| compound | space group | theory | remark | result |
|---|---|---|---|---|
| yttrium silver silicide (Y2AgSi3) | Imm2 | r²SCAN | - | σ_abs/V for a small spherical nanoparticle in water at λ = 400–700 nm 15 μm²/μm³; σ_abs/V for a small spherical nanoparticle in water at λ = 700–1350 nm 5.3 μm²/μm³ |
| TiRh2Zn | Fm-3m | r²SCAN | metallic, and in good metals electrons carry most of the heat | κ_e (Wiedemann–Franz, 300 K) 58 W/(m·K); bulk/shear modulus ratio 2.22; longitudinal acoustic velocity 5.97 km/s; transverse speed of sound 3.17 km/s; v_m 3.54 km/s; θ_D 439 K; κ_min 1.2 W/(m·K) |
| K2BeS2 | Ibam | r²SCAN | - | formation energy relative to the convex hull 0.0 meV atom⁻¹; cohesive energy 3.62 eV/atom; density 2.14 g/cm3 |
| YPd2Bi | Pmmn | r²SCAN | - | mean Y Bader volume 14.8 Å^3; mean Pd Bader volume 20.9 Å^3; mean Bi Bader volume 25.2 Å^3 |